DFT results

N-Nb2O5 in C2/m, +2% biaxial strain in the (001) plane, other dimensions held by PBEsol → energy difference ΔE with respect to the unstrained lattice 14.65 meV/atom, direction-averaged in-plane stress σ_ip (positive for tension) 7.952 GPa
La2AuCu in Pmc21 by PET-MAD-S 1.6 (machine-learned potential) (remark: doubtful: it relaxed to a cell whose proportions differ from the given one's by over 8%) → incompressibility 58 GPa